DFT results

TaPdTe5 [Cmcm]
functional: r2SCAN+rVV10
free-carrier plasma energy without interband screening: 3.40 eV
smallest principal value of unscreened ħω_p: 0.89 eV
lowest plasmon energy ħω_pl: 17.92 eV
percentage of solar radiation absorbed by an opaque slab: 50 %
daylight transmission at 10 nm thickness: 37 %
width of the energy range where the principal components of Re ε differ in sign: 0.33 eV

ZrGa2Al6 [C2/m]
functional: DFT (r2SCAN)
free-carrier plasma energy without interband screening: 5.49 eV
smallest principal value of unscreened ħω_p: 4.45 eV
lowest plasmon energy ħω_pl: 15.46 eV
LSPR quality factor −ε′/ε″ (λ = 633 nm): 0.21
percentage of solar radiation absorbed by an opaque slab: 28 %
daylight transmission at 10 nm thickness: 8 %

NiCoS4 [P2/m]
functional: r2SCAN+rVV10
free-carrier plasma energy without interband screening: 3.56 eV
smallest principal value of unscreened ħω_p: 2.80 eV
lowest plasmon energy ħω_pl: 22.78 eV
percentage of solar radiation absorbed by an opaque slab: 46 %
daylight transmission at 10 nm thickness: 23 %
width of the energy range where the principal components of Re ε differ in sign: 0.00 eV

ZrFe4Pt [F-43m]
functional: DFT (r2SCAN)
free-carrier plasma energy without interband screening: 2.98 eV
lowest plasmon energy ħω_pl: 16.06 eV
LSPR quality factor −ε′/ε″ (λ = 633 nm): 0.18
percentage of solar radiation absorbed by an opaque slab: 38 %
daylight transmission at 10 nm thickness: 19 %
mean imaginary part of the interband dielectric function from 800 to 2500 nm: 49